We ran r2SCAN meta-GGA on trigonal ZrMoSi2C4 (P3m1, trigonal) (P3m1 ordered phase, 10% dissimilar pairs) and found that its energy relative to the P3m1 ordering with 40% unlike pairs is -102.6 meV per atom.